Computed values

1. triclinic Cu2Mo3Se4 (P-1, triclinic), r2SCAN-relaxed structure, a < b < c: LAK + Boltzmann transport with a constant mean free path (remark: not checked against measurements) orbital magnetoresistance with the field perpendicular to the current (three-axis average, field × mean free path = 100 T nm) 2.2 %, orbital magnetoresistance with the field perpendicular to the current (three-axis average, field × mean free path = 1000 T nm) 62 %, three-axis-averaged longitudinal orbital magnetoresistance at Bλ = 100 T·nm 1.3 %, three-axis-averaged longitudinal orbital magnetoresistance at Bλ = 1000 T·nm 28 %
2. ferroelectric lithium tantalate, point defect Ti(i): DD-RSH-CAM (remark: a lower state may be missing; the guest may have taken a host atom's site; less sure for a partly filled d or f shell; this method missed its lab check) (+4/+3) transition level above the valence band 4.16 eV, (+4/+3) transition level below the conduction band 2.46 eV, (+3/+1) transition level above the valence band 5.77 eV, (+3/+1) transition level below the conduction band 0.85 eV, (+1/0) donor level above the valence band 5.95 eV, (+1/0) donor level below the conduction band 0.67 eV